Simulation summary

Formula  Theory  Remark  E_TS − E_IS, with the adsorbed reactant as initial state [eV]
surface decomposition of SiCl2F* to SiClF* + Cl* on the Si termination of NiSi2(111)  rev-vdW-DF2  this method missed its lab check  0.79